DFT results

crystal	symmetry	functional	result
ZrTiC2	R-3m	r2SCAN	states at the Fermi level per eV per atom of its element (Zr 4d) 0.087; states at the Fermi level per eV per atom of its element (Ti 3d) 0.11; states at the Fermi level per eV per atom of its element (C 2p) 0.15
Mg5Zr	P4/mmm, tetragonal	r2SCAN	states at the Fermi level per eV per atom of its element (Zr 4d) 1.24
NbV2Ru	P4/mmm, tetragonal	r2SCAN	states at the Fermi level per eV per atom of its element (Nb 4d) 0.38; states at the Fermi level per eV per atom of its element (V 3d) 0.48; states at the Fermi level per eV per atom of its element (Ru 4d) 0.28
MnPd4Cu2Te	R-3m, rhombohedral	r2SCAN	states at the Fermi level per eV per atom of its element (Mn 3d) 0.17; states at the Fermi level per eV per atom of its element (Pd 4d) 0.26; states at the Fermi level per eV per atom of its element (Cu 3d) 0.12; states at the Fermi level per eV per atom of its element (Te 5s) 0.053; states at the Fermi level per eV per atom of its element (Te 5p) 0.45
Hf2Ni	I4/mcm, tetragonal	r2SCAN	states at the Fermi level per eV per atom of its element (Hf 5d) 0.69; states at the Fermi level per eV per atom of its element (Ni 3d) 0.28
Ba3MgSn2O9	P-3m1, trigonal	r2SCAN	states at the Fermi level per eV per atom of its element (Ba 5d) 0.048; states at the Fermi level per eV per atom of its element (Sn 5s) 0.001; states at the Fermi level per eV per atom of its element (Sn 5p) 0.012; states at the Fermi level per eV per atom of its element (O 2p) 0.74
ZrFe2P2	I4/mmm, tetragonal	r2SCAN	states at the Fermi level per eV per atom of its element (Zr 4d) 0.47; states at the Fermi level per eV per atom of its element (Fe 3d) 0.51; states at the Fermi level per eV per atom of its element (P 3p) 0.065
La2PdAu3Ge4	P-4m2, tetragonal	r2SCAN	states at the Fermi level per eV per atom of its element (La 5d) 0.61; states at the Fermi level per eV per atom of its element (La 4f) 0.11; states at the Fermi level per eV per atom of its element (Pd 4d) 0.33; states at the Fermi level per eV per atom of its element (Au 5d) 0.12; states at the Fermi level per eV per atom of its element (Ge 4s) 0.065; states at the Fermi level per eV per atom of its element (Ge 4p) 0.41
CaRhGe	P4/nmm, tetragonal	r2SCAN	states at the Fermi level per eV per atom of its element (Ca 3d) 0.49; states at the Fermi level per eV per atom of its element (Rh 4d) 0.39; states at the Fermi level per eV per atom of its element (Ge 4s) 0.030; states at the Fermi level per eV per atom of its element (Ge 4p) 0.36
NbPd2Al3	P4/mmm, tetragonal	r2SCAN	states at the Fermi level per eV per atom of its element (Nb 4d) 0.60; states at the Fermi level per eV per atom of its element (Pd 4d) 0.16; states at the Fermi level per eV per atom of its element (Al 3p) 0.20
Ca3Zn9Ga2	Immm, orthorhombic	r2SCAN	states at the Fermi level per eV per atom of its element (Ca 3d) 0.51; states at the Fermi level per eV per atom of its element (Zn 3d) 0.007; states at the Fermi level per eV per atom of its element (Ga 4s) 0.038; states at the Fermi level per eV per atom of its element (Ga 4p) 0.36
Hf2MoAg	P4/mmm, tetragonal	r2SCAN	states at the Fermi level per eV per atom of its element (Hf 5d) 0.71; states at the Fermi level per eV per atom of its element (Mo 4d) 0.81; states at the Fermi level per eV per atom of its element (Ag 4d) 0.079
SrNiCu3	Cmcm	r2SCAN	states at the Fermi level per eV per atom of its element (Sr 4d) 0.42; states at the Fermi level per eV per atom of its element (Ni 3d) 0.68; states at the Fermi level per eV per atom of its element (Cu 3d) 0.10
LiAu2Zn2	C2/m, monoclinic	r2SCAN	states at the Fermi level per eV per atom of its element (Au 5d) 0.054; states at the Fermi level per eV per atom of its element (Zn 3d) 0.005
Ba2RuRhGa6	Immm, orthorhombic	r2SCAN	states at the Fermi level per eV per atom of its element (Ba 5d) 0.63; states at the Fermi level per eV per atom of its element (Ru 4d) 0.85; states at the Fermi level per eV per atom of its element (Rh 4d) 0.51; states at the Fermi level per eV per atom of its element (Ga 4s) 0.010; states at the Fermi level per eV per atom of its element (Ga 4p) 0.22
Y2RhPt3Ga4	P-4m2, tetragonal	r2SCAN	states at the Fermi level per eV per atom of its element (Y 4d) 0.94; states at the Fermi level per eV per atom of its element (Rh 4d) 0.42; states at the Fermi level per eV per atom of its element (Pt 5d) 0.29; states at the Fermi level per eV per atom of its element (Ga 4s) 0.061; states at the Fermi level per eV per atom of its element (Ga 4p) 0.55
Zr2CoNi3Si4	P-4m2	r2SCAN	states at the Fermi level per eV per atom of its element (Zr 4d) 0.55; states at the Fermi level per eV per atom of its element (Co 3d) 0.40; states at the Fermi level per eV per atom of its element (Ni 3d) 0.22; states at the Fermi level per eV per atom of its element (Si 3p) 0.13
Pd7Pt4Cu	P-3m1, trigonal	r2SCAN	states at the Fermi level per eV per atom of its element (Pd 4d) 1.55; states at the Fermi level per eV per atom of its element (Pt 5d) 1.49; states at the Fermi level per eV per atom of its element (Cu 3d) 0.36
TiCoRhSi	F-43m, cubic	r2SCAN	states at the Fermi level per eV per atom of its element (Ti 3d) 0.23; states at the Fermi level per eV per atom of its element (Co 3d) 0.055; states at the Fermi level per eV per atom of its element (Rh 4d) 0.096; states at the Fermi level per eV per atom of its element (Si 3p) 0.038
La2RhIn8	P4/mmm, tetragonal	r2SCAN	states at the Fermi level per eV per atom of its element (La 5d) 0.47; states at the Fermi level per eV per atom of its element (La 4f) 0.13; states at the Fermi level per eV per atom of its element (Rh 4d) 0.36; states at the Fermi level per eV per atom of its element (In 5s) 0.073; states at the Fermi level per eV per atom of its element (In 5p) 0.25
La4PTeS2	P2/m	r2SCAN+rVV10	states at the Fermi level per eV per atom of its element (La 5d) 0.64; states at the Fermi level per eV per atom of its element (La 4f) 0.13; states at the Fermi level per eV per atom of its element (P 3p) 0.070; states at the Fermi level per eV per atom of its element (Te 5s) 0.001; states at the Fermi level per eV per atom of its element (Te 5p) 0.077; states at the Fermi level per eV per atom of its element (S 3p) 0.048
Cu7Au4Ge	P-1	r2SCAN	states at the Fermi level per eV per atom of its element (Cu 3d) 0.11; states at the Fermi level per eV per atom of its element (Au 5d) 0.087; states at the Fermi level per eV per atom of its element (Ge 4s) 0.068; states at the Fermi level per eV per atom of its element (Ge 4p) 0.51
Cu3Mn4O12	Immm	r2SCAN+U	states at the Fermi level per eV per atom of its element (Cu 3d) 0.12; states at the Fermi level per eV per atom of its element (Mn 3d) 0.060; states at the Fermi level per eV per atom of its element (O 2p) 0.080
In3SnS6	P2_1/m, monoclinic	r2SCAN+rVV10	states at the Fermi level per eV per atom of its element (In 5s) 0.011; states at the Fermi level per eV per atom of its element (In 5p) 0.012; states at the Fermi level per eV per atom of its element (Sn 5s) 0.21; states at the Fermi level per eV per atom of its element (Sn 5p) 0.043; states at the Fermi level per eV per atom of its element (S 3p) 0.087
La4AuAsS2	P2/m, monoclinic	r2SCAN+rVV10	states at the Fermi level per eV per atom of its element (La 5d) 0.96; states at the Fermi level per eV per atom of its element (La 4f) 0.11; states at the Fermi level per eV per atom of its element (Au 5d) 0.053; states at the Fermi level per eV per atom of its element (As 4s) 0.003; states at the Fermi level per eV per atom of its element (As 4p) 0.093; states at the Fermi level per eV per atom of its element (S 3p) 0.076
Ca2RuNbO6	P21/m	r2SCAN	states at the Fermi level per eV per atom of its element (Ca 3d) 0.008; states at the Fermi level per eV per atom of its element (Ru 4d) 0.57; states at the Fermi level per eV per atom of its element (Nb 4d) 0.029; states at the Fermi level per eV per atom of its element (O 2p) 0.031
HfMoIr6	P4/mmm, tetragonal	r2SCAN	states at the Fermi level per eV per atom of its element (Hf 5d) 0.12; states at the Fermi level per eV per atom of its element (Mo 4d) 0.28; states at the Fermi level per eV per atom of its element (Ir 5d) 0.33
SrAu6InSb2	Cmcm, orthorhombic	r2SCAN	states at the Fermi level per eV per atom of its element (Sr 4d) 0.20; states at the Fermi level per eV per atom of its element (Au 5d) 0.068; states at the Fermi level per eV per atom of its element (In 5s) 0.069; states at the Fermi level per eV per atom of its element (In 5p) 0.53; states at the Fermi level per eV per atom of its element (Sb 5s) 0.021; states at the Fermi level per eV per atom of its element (Sb 5p) 0.32
Ca4HfTa3N8	R-3m	r2SCAN	states at the Fermi level per eV per atom of its element (Ca 3d) 0.17; states at the Fermi level per eV per atom of its element (Hf 5d) 0.30; states at the Fermi level per eV per atom of its element (Ta 5d) 0.72; states at the Fermi level per eV per atom of its element (N 2p) 0.11
Ag2ZnGa6	C2/m, monoclinic	r2SCAN	states at the Fermi level per eV per atom of its element (Ag 4d) 0.041; states at the Fermi level per eV per atom of its element (Zn 3d) 0.007; states at the Fermi level per eV per atom of its element (Ga 4s) 0.071; states at the Fermi level per eV per atom of its element (Ga 4p) 0.23
SrLaAg3	Cmcm, orthorhombic	r2SCAN	states at the Fermi level per eV per atom of its element (Sr 4d) 0.43; states at the Fermi level per eV per atom of its element (La 5d) 1.20; states at the Fermi level per eV per atom of its element (La 4f) 0.12; states at the Fermi level per eV per atom of its element (Ag 4d) 0.031
TaCrB2	Amm2, orthorhombic	r2SCAN	states at the Fermi level per eV per atom of its element (Ta 5d) 0.52; states at the Fermi level per eV per atom of its element (Cr 3d) 1.30; states at the Fermi level per eV per atom of its element (B 2p) 0.11